PBE0-D3(BJ) on r2SCAN+rVV10 geometries run on InGaZnO4 with an amorphous structure, reaction Zn-O + H2S → Zn-SH + H-O of one molecule with one Zn-O bond, at one 2 Å bond picked for a low transition state, with the attacked Zn bonded to 4 O, and the leaving O to 1 Ga, 2 Zn and 1 In at angles of 111°, 120° and 122° to the bond (remark: not checked against measurements; a learned potential made the glass; other bonds change too; the search is unsure in glasses with a metal) finished: encounter complex energy relative to the infinitely separated molecule and glass = 1.49 eV
PBE0-D3(BJ) on r2SCAN+rVV10 geometries run on GeSe with an amorphous structure, reaction Ge-Se + H2O → Ge-OH + H-Se of one molecule with one Ge-Se bond, at one 2.47 Å bond picked as typical, with the attacked Ge bonded to 2 Se and 2 Ge, and the leaving Se to 3 Ge at angles of 111° and 116° to the bond (remark: not checked against measurements; a learned potential made the glass) finished: encounter complex energy relative to the infinitely separated molecule and glass = -0.16 eV
PBE0-D3(BJ) on r2SCAN+rVV10 geometries run on Si52N56H16 model of Si-rich a-SiN:H with 13% hydrogen content, reaction Si-Si + H2 → Si-H + H-Si of one molecule with one Si-Si bond, at one 2.26 Å bond selected for low transition-state energy, attacked Si coordinated by 3 N and 1 Si, leaving Si by 3 N and 1 Si, its other bonds at 96°, 109° and 122° to the breaking bond (remark: not checked against measurements; the glass is a bond-switching model) finished: encounter complex energy relative to the infinitely separated molecule and glass = -0.19 eV
r2SCAN on r2SCAN+rVV10 geometries run on amorphous Nb2O5, reaction Nb-O + H2S → Nb-SH + H-O of one molecule with one Nb-O bond, at one 1.94 Å bond picked as typical, with the attacked Nb bonded to 7 O, and the leaving O to 2 Nb at an angle of 166° to the bond (remark: not checked against measurements; a learned potential made the glass; the search is unsure in glasses with a metal) finished: encounter complex energy relative to the infinitely separated molecule and glass = 0.86 eV
PBE0-D3(BJ) on r2SCAN+rVV10 geometries run on phosphosilicate glass with one P to eight Si (modelled as Si32P4O74), reaction Si-O + H2S → Si-SH + H-O of one molecule with one Si-O bond, at one 1.62 Å bond picked as typical, with the attacked Si bonded to 4 O, and the leaving O to 2 Si at an angle of 141° to the bond (remark: not checked against measurements; the glass is a bond-switching model) finished: encounter complex energy relative to the infinitely separated molecule and glass = 0.40 eV
r2SCAN+rVV10 run on amorphous SiBCN containing 8 atomic percent hydrogen (modeled as Si28B24N54C8H10), reaction Si-C + CH3OH → Si-OCH3 + H-C of one molecule with one Si-C bond, one bond selected for low E_TS, r = 1.93 Å, θ(Si–C–X) = 95°/112°/129°, nearest neighbors of attacked Si: 3 N and 1 C, of leaving C: 2 B and 2 Si (remark: not checked against measurements; the glass is a bond-switching model; this glass's gap and easiest reactions may be those of defects) finished: encounter complex energy relative to the infinitely separated molecule and glass = -0.36 eV
r2SCAN+rVV10 run on a-SiC:H (42 at.% H, Si40C44H60), reaction Si-Si + CH3OH → Si-OCH3 + H-Si of one molecule with one Si-Si bond, representative site, bond length 2.47 Å, first shell of attacked Si: 3 C + 1 Si, first shell of leaving Si: 3 C + 1 Si at 101°, 110°, 119° to the bond (remark: not checked against measurements; the glass is a bond-switching model) finished: encounter complex energy relative to the infinitely separated molecule and glass = 1.96 eV
PBE0-D3(BJ) on r2SCAN+rVV10 geometries run on amorphous As2Se3, reaction As-Se + HCl → As-Cl + H-Se of one molecule with one As-Se bond, at one 2.43 Å bond picked for a low transition state and for a low product, with the attacked As bonded to 3 Se, and the leaving Se to 2 As at an angle of 88° to the bond (remark: not checked against measurements; a learned potential made the glass) finished: encounter complex energy relative to the infinitely separated molecule and glass = -0.13 eV
rev-vdW-DF2 on r2SCAN+rVV10 geometries run on Si32C16O48H32 supercell representing OSG (SiCOH) with one CH2 bridge per three oxygen bridges, reaction Si-O + CH3OH → Si-OCH3 + H-O of one molecule with one Si-O bond, for one representative 1.62 Å Si–O bond, attacked Si coordinated by 3 O and 1 C, leaving O by 2 Si, Si–O–Si angle 143° (remark: not checked against measurements; the glass is a bond-switching model) finished: encounter complex energy relative to the infinitely separated molecule and glass = -0.56 eV
r2SCAN+rVV10 run on LaAlO3 with an amorphous structure, reaction La-O + H2 → La-H + H-O of one molecule with one La-O bond, one La–O bond (2.79 Å, chosen for a low saddle-point energy), La under attack 6-fold coordinated by O, leaving O 4-fold by La at 87°, 127° and 130° to the bond (remark: not checked against measurements; a learned potential made the glass; the search is unsure in glasses with a metal) finished: encounter complex energy relative to the infinitely separated molecule and glass = -0.02 eV
r2SCAN on r2SCAN+rVV10 geometries run on Zn2SiO4 with an amorphous structure, reaction Si-O + NH3 → Si-NH2 + H-O of one molecule with one Si-O bond, reaction at Si in 4-fold O coordination, cleaving a representative 1.63 Å bond to O that is linked to 1 Si and 2 Zn at 124° and 129° to the cleaved bond (remark: not checked against measurements; a learned potential made the glass; other bonds change too; the search is unsure in glasses with a metal; counted from a lower form of the glass) finished: encounter complex energy relative to the infinitely separated molecule and glass = 0.52 eV
r2SCAN+rVV10 run on amorphous SiO2 of ordinary density, built by bond switching, reaction Si-O + H2 → Si-H + H-O of one molecule with one Si-O bond, at one 1.62 Å bond picked as typical, with the attacked Si bonded to 4 O, and the leaving O to 2 Si at an angle of 127° to the bond (remark: not checked against measurements; the glass is a bond-switching model) finished: encounter complex energy relative to the infinitely separated molecule and glass = -0.02 eV